Simulation summary

transition-state theory on rev-vdW-DF2//r2SCAN+rVV10 (no better than guessing on published processes) run on bare TiN(100) versus amorphous Al2O3 with 7.2 OH per nm², initial uptake of tricarbonyl(cycloheptatriene)molybdenum after the inhibitor acetic acid (100 Pa; a layer with a one-molecule gap in each cell wherever it stays), precursor at 10 Pa (remark: this method missed its lab check on sticking probabilities; first steps on ideal surfaces, not a film's selectivity; one patch of a glass that a learned potential made; the limits are for a further step that takes 1 s or no time; the slab has a lower form; this approach missed its lab check on selectivity; uptake on Al2O3 is rough; uptake on TiN(100) is rough) finished: lower bound of log10 of the TiN(100)-to-Al2O3 uptake-rate ratio at 150 °C = -1.3, lower bound of log10 of the TiN(100)-to-Al2O3 uptake-rate ratio at 250 °C = -3.5, lower bound of log10 of the TiN(100)-to-Al2O3 uptake-rate ratio at 350 °C = -4.6, upper bound on log10(r_TiN(100)/r_Al2O3) at 150 °C = 10.1, upper bound on log10(r_TiN(100)/r_Al2O3) at 250 °C = 8.0, upper bound on log10(r_TiN(100)/r_Al2O3) at 350 °C = 6.6